Computed values

B1 magnesium oxide, (N_O + Ti_Mg) complex by HSE06 hybrid DFT -> binding energy (positive if they attract) (N_O(0) + Ti_Mg(+2) → N_O–Ti_Mg(+2)) 0.31 eV, binding energy (positive if they attract) (N_O(-1) + Ti_Mg(+2) → N_O–Ti_Mg(+1)) 2.37 eV, binding energy (positive if they attract) (N_O(-1) + Ti_Mg(+1) → N_O–Ti_Mg(0)) 1.38 eV, binding energy (positive if they attract) (N_O(-1) + Ti_Mg(0) → N_O–Ti_Mg(-1)) 0.22 eV
MgCdGe2As4 [I-4], (001) surface, ending in half a plane of As over CdGe, from the bulk band edges by r²SCAN+rVV10 -> electron affinity 4.48 eV
IGZO [P2/m, no. 10], (V_O + V_O) complex, an ordered alloy by HSE06 hybrid DFT -> binding energy (positive if they attract) (v_O(0) + v_O(+2) → v_O–v_O(+2)) 0.87 eV, binding energy (positive if they attract) (v_O(0) + v_O(0) → v_O–v_O(0)) 0.15 eV
monoclinic HfO2 [P21/c], vacancy of Hf next to interstitial Li by PBE0 (remark: the host may rearrange around v_Hf(-2)) -> binding energy (positive if they attract) (v_Hf(-2) + Li_i(+1) → v_Hf–Li_i(-1)) 3.19 eV